Computed values

crystal; expt.; functional; remark; result
Al0.25Ga0.75N/Al0.6875Ga0.3125N on AlN(0001); -; HSE06 with spin–orbit coupling; -; "conduction-band offset (Al0.6875Ga0.3125N minus Al0.25Ga0.75N) 0.570 eV; calculated bandgap of Al0.25Ga0.75N 3.86 eV; calculated bandgap of Al0.6875Ga0.3125N 4.80 eV"
SrZrO3–PbHfO3 heterointerface grown on NdScO3(001); -; a dielectric-dependent hybrid with spin–orbit coupling; this method failed a lab check: barrier for electrons; conduction-band offset (PbHfO3 minus SrZrO3) -1.54 eV
GaAs/Al0.125Ga0.875As0.9375P0.0625 on GaAs(001); -; HSE06 with spin–orbit coupling; -; "conduction-band offset (Al0.125Ga0.875As0.9375P0.0625 minus GaAs) 0.0953 eV; valence-band offset (GaAs minus Al0.125Ga0.875As0.9375P0.0625) 0.0916 eV; calculated bandgap of GaAs 1.30 eV; calculated bandgap of Al0.125Ga0.875As0.9375P0.0625 1.49 eV"
Si0.90625Sn0.09375/Si0.40625Ge0.59375 on Si0.25Ge0.75(001); -; HSE06 with spin–orbit coupling; -; "conduction-band offset (Si0.40625Ge0.59375 minus Si0.90625Sn0.09375) 0.336 eV; valence-band offset (Si0.90625Sn0.09375 minus Si0.40625Ge0.59375) -0.183 eV; calculated bandgap of Si0.40625Ge0.59375 0.860 eV"
β-AlGaO3–β-Ga0.5Al1.5O3 heterointerface grown on β-Al1.25Ga0.75O3(001); -; a dielectric-dependent hybrid with spin–orbit coupling; -; "conduction-band offset (β-Ga0.5Al1.5O3 minus β-AlGaO3) 0.392 eV; calculated bandgap of β-AlGaO3 6.41 eV; calculated bandgap of β-Ga0.5Al1.5O3 6.97 eV"
Ga0.375Al0.625As–In0.3125Al0.5Ga0.1875P heterointerface grown on GaAs(001); -; HSE06 with spin–orbit coupling; -; "conduction-band offset (In0.3125Al0.5Ga0.1875P minus Ga0.375Al0.625As) -0.258 eV; valence-band offset (Ga0.375Al0.625As minus In0.3125Al0.5Ga0.1875P) 0.372 eV; calculated bandgap of Ga0.375Al0.625As 1.95 eV; calculated bandgap of In0.3125Al0.5Ga0.1875P 2.07 eV"
Ga0.5625In0.4375Sb–In0.3125Al0.6875As0.3125Sb0.6875 heterointerface grown on In0.375Al0.625Sb(001); -; HSE06 with spin–orbit coupling; -; "conduction-band offset (In0.3125Al0.6875As0.3125Sb0.6875 minus Ga0.5625In0.4375Sb) 0.429 eV; valence-band offset (Ga0.5625In0.4375Sb minus In0.3125Al0.6875As0.3125Sb0.6875) 0.316 eV; calculated bandgap of Ga0.5625In0.4375Sb 0.227 eV; calculated bandgap of In0.3125Al0.6875As0.3125Sb0.6875 0.971 eV"
Ga0.625In0.375P–ZnTe0.1875Se0.8125 heterointerface grown on GaAs(110); -; HSE06 with spin–orbit coupling; this method failed a lab check: barrier for electrons; conduction-band offset (ZnTe0.1875Se0.8125 minus Ga0.625In0.375P) -0.0308 eV
Ga0.875In0.125As–Al0.625Ga0.375As0.8125P0.1875 heterointerface grown on GaAs(001); -; HSE06 with spin–orbit coupling; -; "conduction-band offset (Al0.625Ga0.375As0.8125P0.1875 minus Ga0.875In0.125As) 0.357 eV; valence-band offset (Ga0.875In0.125As minus Al0.625Ga0.375As0.8125P0.1875) 0.476 eV; calculated bandgap of Ga0.875In0.125As 1.09 eV; calculated bandgap of Al0.625Ga0.375As0.8125P0.1875 1.92 eV"
AlN/GaN on Al0.5Ga0.5N(0001); the interface of AlN with GaN: conduction band offset = 2.1 eV (AlN's edge is the higher); HSE06 with spin–orbit coupling; -; "conduction-band offset (GaN minus AlN) -1.38 eV; calculated bandgap of AlN 5.36 eV; calculated bandgap of GaN 3.29 eV"
Sn0.0625Ge0.9375–Ge0.53125Si0.46875 heterointerface grown on Ge(001); -; HSE06 with spin–orbit coupling; -; "conduction-band offset (Ge0.53125Si0.46875 minus Sn0.0625Ge0.9375) -0.265 eV; valence-band offset (Sn0.0625Ge0.9375 minus Ge0.53125Si0.46875) 0.400 eV; calculated bandgap of Sn0.0625Ge0.9375 0.546 eV; calculated bandgap of Ge0.53125Si0.46875 0.681 eV"
β-Al0.75In0.5Ga0.75O3–β-Al1.25In0.25Ga0.5O3 heterointerface grown on β-Al0.75In0.5Ga0.75O3(010); -; a dielectric-dependent hybrid with spin–orbit coupling; -; "conduction-band offset (β-Al1.25In0.25Ga0.5O3 minus β-Al0.75In0.5Ga0.75O3) 0.695 eV; calculated bandgap of β-Al0.75In0.5Ga0.75O3 4.95 eV; calculated bandgap of β-Al1.25In0.25Ga0.5O3 5.77 eV"